{"formula": "Cl₂ adsorbate on a bare germanium (100) substrate, p(2×2) buckled-dimer surface", "case": "coverage 0.78 per nm², reacted: split into 2 × Cl (on Ge), 1 Cl-Cl bond opened", "xc": "r2SCAN+rVV10", "min. d(Cl–Ge), adsorbate Cl to surface Ge [Å]": 2.18}